Simulation summary

At the r2SCAN on HSE06 geometries level, Be substituting for Ga adjacent to Mn substituting for Ga in wurtzite gallium mononitride (P6₃mc) (charge -1, spin 2, about Cs symmetry, nucleus: Ga with 4 N at 1.92 to 1.96 Å, 3.23 Å from the atom with the most spin, mean of 2 alike) shows a ⁶⁹Ga quadrupole coupling constant of -5.55 MHz and a Voronoi atomic spin population ρ of 0.009 electrons.
At the r2SCAN+rVV10 level, SnS-type Ge₂STe monolayer, GeS side up and GeTe side down (polar initial guess, then relaxed) (remark: not checked against measurements; another form is lower than the polar one) shows a valence band edge with respect to the vacuum above, at 0.80 of the distance from Γ to X of -4.581 eV and an E_CBM(Y) − E_vac (top side) of -3.423 eV.
At the RPBE//rev-vdW-DF2 level, the reaction NiCp2* + O* → Ni(Cp)* + cyclo[CH(O)CHCHCHCH]* on Ni(111) (remark: this method puts whole depositions too far uphill) shows a reaction energy E_rxn, non-interacting separate adsorbates of -0.46 eV.
According to rev-vdW-DF2, the reaction N2* → 2 N* on Al/Cu-terminated θ-CuAl2(101) (remark: not checked against measurements; the surface itself rearranges) has a reaction energy E_rxn, non-interacting separate adsorbates of -2.48 eV.
At the r2SCAN+rVV10 level, 4H-SiC(000-1), with one H on each top C atom, after replacing 1.0 H per nm² by Cl (0.98 nm² cell) (remark: on the hexagonally stacked one of this polytype's two terraces; this method missed its lab check on level shifts) shows a VBM of the upper half of the slab vs. vacuum of -4.56 eV and a CBM of the slab's upper half vs. vacuum of -1.70 eV.
According to r2SCAN+rVV10, tetragonal (P42/nmc) Hf₀.₅Zr₀.₅O₂ co-doped with Ga on 3.12% and Sc on 3.12% of the cation sites, with compensating vacancies on 1.56% of the O sites (fully relaxed, single Hf₁₅Zr₁₅GaScO₆₃ SQS) (remark: the tetragonal cell is distorted, and is tetragonal only on average) has a mean bond length of gallium atoms of 1.875 Å.
At the r2SCAN+rVV10//rev-vdW-DF2 level, the SiH₂Cl₂* → SiH₂Cl* + Cl* elementary reaction on Si-terminated PtSi ((011) facet, axes b < a < c) with an Si precoverage of 15.8 per nm² (simulation cell of 1.58 nm² in the surface plane) (remark: the same calculation in rev-vdW-DF2 missed its lab check on clean surfaces' barriers; the search may have missed a lower arrangement of the layer) shows an activation barrier relative to the adsorbed reactant of 0.60 eV and an apparent activation energy relative to the gas-phase reactant of 0.17 eV.
At the ωB97M-V/C-PCM//B3LYP-D4 level, the Si(CH₂SiH₃)(OH)₂-OSiH₃ cluster (modelling a low-k film or a silane monolayer) undergoing Si-O bond cleavage by HF₂⁻ in water (3 added explicit waters, c(etchant) = 1 mol/L, along the associative path) (remark: this method missed its lab check) shows a ΔG_TS1 relative to the sum of the isolated reactants (Si–F bond making, T = 25 °C) of 56.9 kJ/mol, a ΔG_IM relative to the sum of the isolated reactants (adduct intermediate, T = 25 °C) of 44.6 kJ/mol and a Gibbs energy of the Si–O cleavage/H-transfer transition state TS2 at 25 °C relative to the reactants at infinite separation of 51.6 kJ/mol.
According to ωB97M-V//ωB97X-D3(BJ), the gas-phase dissociation TeH(NEt2)⁻ (in loosely held pieces) → TeH⁻ + NEt2 (remark: not checked against measurements) has a dissociation energy (T = 0 K) of 0.35 eV.
At the r2SCAN level, polar orthorhombic (Pca21) HfO₂ with Ca on 6.25% of the cation sites and compensating vacancies on 3.12% of the O sites ((001)-oriented film at 0% epitaxial strain, biaxial, one Hf₃₀Ca₂O₆₂ special quasirandom structure, uniform switching through the t-phase) (remark: not checked against measurements; the tetragonal structure is distorted) shows a switching barrier E_b of 59.1 meV per formula unit, an E_reversed − E_initial (dopants fixed in place) of 40.7 meV per formula unit and a switched charge density along c divided by two (P_s) of 43.2 μC/cm².
At the r2SCAN ΔSCF level, a Zn atom (neighbours O at 1.93, 1.93, 1.95 and 2.07 Å; nearest metal Zn at 2.71 Å; 2.78 Å from the defect) at interstitial H (charge +1; as a hydroxyl; nearest metals In at 2.7 Å, In at 2.8 Å, Zn at 2.8 Å, Zn at 2.8 Å and Ga at 3.1 Å) in amorphous In-Ga-Zn oxide (In:Ga:Zn = 2:1:3) (remark: not checked against measurements; a learned potential made the glass; includes a lasting rearrangement of the glass; without the cell's charged background, about 0.2 eV higher per unit of positive charge) shows a zinc 2p core-level binding energy minus its mean value in the film without defects of 0.06 eV.
At the r2SCAN level, Fe diffusion by exchange with a vacancy in OsAl intermetallic (Pm3̄m) (replacing aluminum, with an aluminum-site vacancy as its partner) (remark: this method missed its lab check) shows an activation energy of diffusion at a fixed vacancy concentration of 4.81 eV.
According to r2SCAN, an O atom (bonded to 2 In and 1 Ga; 2.51 Å from the defect) at an O vacancy (charge +2; the missing O was bonded to 1 In, 1 Ga and 2 Zn; nearest metals Ga at 2.5 Å, In at 2.6 Å, Zn at 2.6 Å, Zn at 3.4 Å and Ga at 3.5 Å) in amorphous In-Ga-Zn oxide (In:Ga:Zn = 1:2:1) (remark: such values missed their lab check; a learned potential made the glass) has a C_Q (e²qQ/h) of ¹⁷O of 5.87 MHz and a quadrupolar asymmetry parameter η_Q of 0.16.
According to ωB97M-V//ωB97X-D3(BJ), gaseous SbH(OtBu) (name: (tert-butoxo)hydridoantimony) (remark: not checked against measurements) has an ionization energy (adiabatic) of 7.42 eV.
According to rev-vdW-DF2//r2SCAN+rVV10, the reaction N-H* + BCl3 → N-BCl2* + HCl (first ligand exchange) on TiN(111), with a full layer of NH in the places of the next N (0.93 nm² cell) (remark: not checked against measurements; that state lies past the path's highest saddle) has an E_ads before reaction (negative = bound) of -0.94 eV.
According to HSE06 on r2SCAN geometries, an O atom (bonded to 3 In at 2.04 to 2.16 Å) in amorphous In-Ga oxide (In:Ga = 1:1) (defect-free, quenched sample 6) (remark: such values missed their lab check; a learned potential made the glass) has a C_Q (e²qQ/h) of ¹⁷O of 5.41 MHz.
According to ωB97X-D3(BJ), the transition state of the gas-phase ligand exchange Mo(CH2CHCH2)Cp(CO)2 + GeH4 → MoHCp(CO)2 + GeH3CH2CHCH2 (elementary reaction 2 of 2 in the spin-singlet route) has a d(Ge–C) for the bond formed by the reaction of 2.15 Å and a Mayer bond order (MBO) of the Ge–C bond created during the reaction of 0.65.
At the ωB97M-V/SMD//B3LYP-D4 level, the transition state in the aqueous oxidation of the Si-Si bond of SiHF-Si on an edge of a ten-atom cage cut from silicon and capped with H, as on a (100) face (a cluster model of silicon) by H2O2 with HCl (3 further explicit waters, etchant at 1 mol/L, its parts already together, one-step oxidation; at this point: 3 Si-O bonds form, Si-Si breaks, O-O breaks and 2 H transfers) shows a WBI(Si–Si_leaving) of 0.77, an IAO net charge q(Si) of the central atom of 0.88 e and a charge of the departing Si atom in the intrinsic atomic orbital basis of 0.01 e.
At the RPBE level, manganese at the coincidence-site-lattice interface between ruthenium (0001) and titanium (0001) (1 solute per 1.01 nm², 16:13 surface unit cell match, twist angle 13.9°, Ti strain 2.2% and 2.2%) (remark: the same calculation in r2SCAN missed its lab check; an idealized interface, with no sites tried inside the Ti; the conductor would break within itself first) shows a Δ(2γ_int) per solute atom in the Rice-Wang model, solute on the Ti fracture surface (negative = embrittling) of 0.57 eV.
At the HSE06 on r2SCAN geometries level, a Zn atom (bonded to 4 O; 3.81 Å from the defect) at interstitial H (charge -1; as a hydroxyl; nearest metals In at 2.5 Å, In at 2.6 Å, In at 2.8 Å, In at 2.9 Å and In at 3.3 Å) in amorphous In-Zn oxide (In:Zn = 1:2) (remark: such values missed their lab check; a learned potential made the glass; metals trap two of the electrons, and in HSE06 such forms are almost never as stable as charge +1; includes a lasting rearrangement of the glass) shows a ⁶⁷Zn quadrupole coupling constant (C_Q) of -23.3 MHz.
At the r2SCAN level, a Zn atom (bonded to 5 O; to 4 O without the defect; 2.72 Å from the defect) at an O vacancy holding two H (charge 0; as two H on metals; the missing O was bonded to 2 In and 1 Zn; nearest metals Zn at 2.0 Å, In at 2.2 Å, In at 2.5 Å, Zn at 2.7 Å and In at 3.5 Å) in In-Zn-O in the amorphous phase (In:Zn at. ratio 5:1) (remark: not checked against measurements; a learned potential made the glass; includes a lasting rearrangement of the glass; with the core hole its sign may differ) shows an initial-state Zn 1s binding energy relative to the average for zinc in the defect-free film of -0.04 eV and an initial-state chemical shift of the Zn 1s XPS binding energy from the same atom's defect-free value of 0.07 eV.
At the rev-vdW-DF2 level, H adsorbed on Ru(101̄1) (lowest-energy site at a coverage of 1.5 H/nm²) shows a frozen-host frequency of the lowest-lying of the three vibrational modes of the hydrogen atom of 680 cm^-1, a middle of the three vibrational frequencies of H (host atoms fixed) of 730 cm^-1 and a frozen-host frequency of the hardest of the three vibrational modes of the hydrogen atom of 1147 cm^-1.
According to r2SCAN ΔSCF, Ga on Al's site next to La on Al's site in α-Al2O3 (R-3c) (charge -2, atom: Ga with 6 O at 2.06 to 2.51 Å, part of the defect) (remark: such values missed their lab check, which had only other elements) has a Ga 2p core-level shift with respect to Ga_Al in the 0 charge state of -2.91 eV, an initial-state contribution to the Ga 2p core-level shift relative to substitutional Ga on the Al site in charge state 0 of -2.48 eV and a final-state contribution to the Ga 2p core-level shift relative to Ga on the Al site in charge state 0 of -0.43 eV.
According to HSE06 on r2SCAN geometries, an O atom (bonded to 1 Ga and 2 Zn; 3.67 Å from the defect) at interstitial H (charge +1; as a hydroxyl; nearest metals Ga at 2.3 Å, Zn at 2.3 Å, Zn at 2.7 Å, Ga at 2.8 Å and In at 3.0 Å) in amorphous InGaZnO4 of low density (5.53 g/cm³) (remark: such values missed their lab check; a learned potential made the glass) has a C_Q (e²qQ/h) of ¹⁷O of 6.06 MHz.